Q: What does r2SCAN give for the (010) face of monoclinic GeNSr₂Zn (space group P2₁/m, monoclinic) (3.8 Å slab)?
A: The average nearest-neighbor distance is 2.229 Å, the film thickness (nucleus to nucleus) is 2.888 Å and the shortest interatomic contact is 1.867 Å.

Task: estimate the r2SCAN result for a germanium-on-zinc substitution in monoclinic La₃Pd₄Zn₄ (space group C2/m, monoclinic) (1 in every 12 substituted).
Answer: ΔE_sub -0.4 eV

Task: estimate the r²SCAN+rVV10 result for CuNiAl4Ru4 (space group P4/m).
Answer: electronic density of states near the Fermi level (within about 0.4 eV) 0.682 states/eV per atom

Task: estimate the r²SCAN+SOC result for the (001) face of tetragonal B₄BaPt₄ (space group I4/m, tetragonal) (3.5 Å slab).
Answer: electronic density of states near the Fermi level (within about 0.2 eV) 0.294 states/eV per atom

Task: estimate the HSE06 result for tetragonal PdTa₂ (space group P4/nmm, tetragonal) (remark: doubtful: it includes the strain energy of another functional's geometry).
Answer: formation energy from the elements -0.3 eV per atom

Task: estimate the HISS result for a bromine-on-chlorine substitution in trigonal BiCl₆CoTl (space group P312, trigonal) (1 in every 18 substituted).
Answer: calculated largest E_g near the Fermi energy 4.696 eV, calculated ε(lowest unoccupied) − ε(highest occupied) 4.696 eV, total spin magnetic moment of the cell 9 μB and largest on-site spin moment 2.770 μB

Q: What does LDA give for a (111) film of YbIn3 (about 8 Å thick, with Pb for the outermost In) (remark: doubtful)?
A: The electronic density of states near the Fermi level (within about 0.2 eV) is 0.762 states/eV per atom.

Task: estimate the r2SCAN result for a (100) slab of Ag₃AuBa₃ (~11 Å thick, indexed on the ordered crystal's axes, outermost Ag replaced by Cu).
Answer: calculated band gap E_g 0.0 eV

Task: estimate the r2SCAN result for orthorhombic perovskite MgTiO3 (space group Pnma).
Answer: formation energy from the elements -3.2 eV per atom
As measured, MgTiO3 (R-3) has a formation enthalpy of -1576.2 kJ/mol.

Q: What does r²SCAN+SOC give for trigonal CGa₆Hf₁₀ (space group P-31m, trigonal) (remark: doubtful: it includes the strain energy of another functional's geometry)?
A: The formation energy from the elements is -0.6 eV per atom.

Q: What does r²SCAN+D3(BJ) give for an aluminum-on-tin substitution (next to 3 S and 3 Se) in monoclinic PtS₄Se₄Sn₃ (space group Pm, monoclinic) (1 in every 6 substituted)?
A: The unit-cell parameter a is 6.391 Å, the b-axis lattice constant is 3.701 Å, the c lattice constant is 11.47 Å, the average of the 6 shortest interatomic distances from the doping site is 2.508 Å and the change in cell volume per atom is -4.684 %.

Q: What does r2SCAN give for a neutral titanium antisite on the aluminum site in tetragonal AlGaTi (space group I4₁/amd, tetragonal) (24 atoms per supercell)?
A: The average outward displacement of the defect's nearest neighbors is -0.002 Å and the maximum host-atom displacement is 0.041 Å.